optB88-vdW predicts that Te at the S position (site 7 of 8) in HfNbS8Sn2 in P3m1 (site fraction 1/24) (remark: doubtful: it includes the strain energy of another functional's geometry) has a substitution energy of 1.13 eV.

HSE06 hybrid DFT predicts that Cd at the Mg position in Mg2Pd3Sn3 in P63/mcm (site fraction 1/8) has a substitution energy of 0.55 eV.

SOGGA predicts that Ag at the Li position in IrLiSn4 in Fmmm (site fraction 1/4) (remark: doubtful: it includes the strain energy of another functional's geometry) has a substitution energy of 1.14 eV.

HSE06 hybrid DFT gives Ta at the Sn position in O4SnSr2 in P42/ncm (site fraction 1/4) (remark: doubtful: it includes the strain energy of another functional's geometry) a substitution energy of -2.48 eV.

r2SCAN+rVV10 gives Ru at the Rh position in In2Rh in P4/mmm (site fraction 1/8) a substitution energy of 0.69 eV.

r2SCAN meta-GGA gives Ir at the Rh position in MnRhSi in Pnma (site fraction 1/8) a substitution energy of 0.05 eV.

MS-PBEl predicts that Re at the Nb position in cubic perovskite BaNbO3 in Pm-3m (site fraction 1/8) (remark: doubtful: it includes the strain energy of another functional's geometry) has a substitution energy of 4.11 eV.

r2SCAN+rVV10 gives Cd at the Pd position in PdSiZr in Pnma (site fraction 1/8) a substitution energy of 2.29 eV.